Simulation summary

| crystal | case | method | mean length of the stretching bonds [Å] |
|---|---|---|---|
| Q³ α-cristobalite SiO2(101) surface (4.9 SiOH nm⁻²) | band of the Si-O stretch of OH bonded to Si (mixed with the motion of the slab's own bonds; bend of OH bonded to Si; one mode per cell) at the reacting site before the step O-HfCl3* + N2H4 → O-HfCl2(NHNH2)* + HCl (earlier: HfCl4 binds at O-H and loses Cl as HCl), 1.6 nm² per periodic cell | rev-vdW-DF2 | 1.633 |